Computed values

Compound; Case; Theory; Remark; Common logarithm of the forward reaction rate coefficient (per second, from the adsorbed state) at 250 °C
amorphous SiO2 with 4.1×10¹⁴ OH/cm²; "reaction [C4H7O2]* + Ru(tmm)(CO)3 → [C4H7O2]Ru(tmm)(CO)2* + CO (Ru(tmm)(CO)3 = tricarbonyl(trimethylenemethane)ruthenium) at a full inhibitor layer of butanoic acid (bound by nPrCOOH + OH* → C4H7O2* + H2O; 3.4 per nm²), surface cell area 1.45 nm², p = 10 Pa"; transition-state theory on HSE06-D3(BJ)//r2SCAN+rVV10; "not checked against measurements; an unconfirmed saddle; one patch of a glass that a learned potential made; the slab has a lower form; with estimated vibrations"; -6.9